Calculations on the (10-11) surface of BeF2 in P6222 (6.6 Å film) with PBEsol yield a surface energy σ of 0.61 J m-2.
With LDA, we obtain for the (11-20) facet of trigonal Cd<sub>2</sub>AsCl in P3m1, trigonal (d<sub>slab</sub> = 9.0 Å) (remark: doubtful: it includes the strain energy of another functional's geometry) a surface energy σ of 0.17 J m-2.
With PBEsol, we obtain for the (010) surface of SnGeTe2 in Cm (6.4 Å film) a surface energy σ of 0.43 J m-2.
Calculations on the (11-20) surface of InGaSb2 in P3m1 (8.9 Å film) with PBE (remark: doubtful: it includes the strain energy of another functional's geometry) yield a surface energy σ of 0.29 J m-2.
With PBEsol, we obtain for the (11-20) facet of trigonal CoNiSbI in P3m1, trigonal (d<sub>slab</sub> = 3.9 Å) a surface energy σ of 0.42 J m-2.
Calculations on the (100) facet of α-ThSi2-type strontium disilicide (d<sub>slab</sub> = 8.8 Å) with optB88-vdW yield a surface energy σ of 0.91 J m-2.
With SevenNet-l3i5 (machine-learned potential), we obtain for the (001) facet of pyrite copper disulfide (d<sub>slab</sub> = 11.6 Å) a surface energy σ of 0.14 J m-2.
With PBE, we obtain for the (0001) surface of Mo3InSe3 in P63/m (11.1 Å film) (remark: doubtful: it includes the strain energy of another functional's geometry) a surface energy σ of 0.88 J m-2.